## CsPS$_{3}$ (Cc)
r2SCAN+rVV10 results
magnetic moment per atom: 0.0 μB/atom

## Ni$_{2}$MnO$_{4}$ (Imma)
r2SCAN meta-GGA results
magnetic moment per atom: 0.4 μB/atom

## InCsI2 (P4/mmm, no. 123)
r2SCAN+rVV10 results
magnetic moment per atom: 0.0 μB/atom

## AgSbKr$_{2}$Cl$_{6}$ (Fm$\bar{3}$m)
r2SCAN meta-GGA results
magnetic moment per atom: 0.0 μB/atom

## RbBrF$_{4}$ (I4/mcm)
r2SCAN+rVV10 results
magnetic moment per atom: 0.0 μB/atom

## Fe$_{7}$Pt (Im$\bar{3}$m)
r2SCAN meta-GGA results
magnetic moment per atom: 2.5 μB/atom

## MnSiTeO$_{6}$ (P312)
r2SCAN+U results
magnetic moment per atom: 0.0 μB/atom

## LaMnC (P4$_{2}$/mmc)
DFT (PBE) results
magnetic moment per atom: 0.0 μB/atom

## Ti$_{4}$Re$_{3}$Pt (Im$\bar{3}$m)
DFT (PBE) results
magnetic moment per atom: 0.0 μB/atom

## Cs2FeBr6 (Fm-3m)
r2SCAN+U results
remark: the magnetic order is undecided
magnetic moment per atom: 0.4 μB/atom

## SrIF (P4/nmm)
rev-vdW-DF2 results
magnetic moment per atom: 0.0 μB/atom

## NiRhO$_{3}$ (R$\bar{3}$)
r2SCAN+U results
magnetic moment per atom: 0.2 μB/atom

## Ca$_{2}$Au$_{2}$O$_{5}$ (P4$_{2}$/m)
DFT (PBE) results
magnetic moment per atom: 0.0 μB/atom

## K$_{2}$CuMoF$_{6}$ (Fm$\bar{3}$m)
r2SCAN meta-GGA results
magnetic moment per atom: 0.0 μB/atom

## AuAl (Pnma)
r2SCAN meta-GGA results
magnetic moment per atom: 0.0 μB/atom

## Ti$_{3}$In (Pmmn)
r2SCAN meta-GGA results
magnetic moment per atom: 0.0 μB/atom

## Fe3O4 (C2/m)
r2SCAN+U results
magnetic moment per atom: 0.7 μB/atom
experiment: Fe3O4 (spinel, Fd-3m): saturation moment per atom 0.6 μB

## KMn$_{2}$VS$_{4}$ (P2)
r2SCAN+rVV10 results
magnetic moment per atom: 0.0 μB/atom

## NaAcTe$_{2}$ (Fm$\bar{3}$m)
DFT (PBE) results
magnetic moment per atom: 0.0 μB/atom

## Hf$_{3}$PdAu$_{2}$Al$_{3}$ (I$\bar{4}$m2)
r2SCAN meta-GGA results
magnetic moment per atom: 0.0 μB/atom

## BaSi2-type SrGe$_{2}$
r2SCAN+rVV10 results
magnetic moment per atom: 0.0 μB/atom

## Cs$_{2}$MgI$_{2}$Br$_{2}$ (Pnma)
r2SCAN+rVV10 results
magnetic moment per atom: 0.0 μB/atom

## Ra3Au2O4Br2 (I4/mmm)
rev-vdW-DF2 results
magnetic moment per atom: 0.0 μB/atom

## Li$_{4}$Sb$_{2}$S$_{7}$ (C2)
r2SCAN meta-GGA results
magnetic moment per atom: 0.0 μB/atom

## U3ZrN4 (Pm-3m)
r2SCAN meta-GGA results
magnetic moment per atom: 0.0 μB/atom

## Ca2YSbO6 (R3)
r2SCANh results
magnetic moment per atom: 0.0 μB/atom

## LiMgRuSn (F$\bar{4}$3m)
r2SCAN meta-GGA results
magnetic moment per atom: 0.0 μB/atom

## RuTe$_{2}$ (Pa$\bar{3}$)
DFT (PBE) results
magnetic moment per atom: 0.0 μB/atom

## Cr$_{2}$Se$_{2}$Br (Pnma)
r2SCAN meta-GGA results
magnetic moment per atom: 1.4 μB/atom

## Au$_{2}$Sn$_{3}$Sb (R$\bar{3}$)
r2SCAN meta-GGA results
magnetic moment per atom: 0.0 μB/atom

## LiSrGe$_{2}$ (Pnma)
DFT (PBE) results
magnetic moment per atom: 0.0 μB/atom

## Cs$_{3}$Cd$_{2}$F$_{7}$ (P2$_{1}$/m)
r2SCAN+rVV10 results
magnetic moment per atom: 0.0 μB/atom